Computed values

CuHf₂Ge (No. 11), (010)-oriented surface, 3.7-Å-thick slab | DFT-PBEsol | density of states within about 0.2 eV of the Fermi level 1.193 states/eV per atom
CoRh (No. 12) | DFT-r2SCAN | density of states within about 0.2 eV of the Fermi level 1.053 states/eV per atom | mean Fermi velocity 3.349 10⁵ m/s | spin polarisation near the Fermi level -42.26 % | largest spin moment on one atom 2.086 μB
FeHfGe (No. 129), (100)-oriented surface, 9.6-Å-thick slab | DFT (LDA) | density of states within about 0.2 eV of the Fermi level 0.837 states/eV per atom | spin polarisation near the Fermi level -11.21 % | largest spin moment on one atom 1.143 μB
Sc4PtCu2Ga (R-3m), (10-10) surface, 4.0 Å film | DFT-r2SCAN | density of states within about 0.2 eV of the Fermi level 1.021 states/eV per atom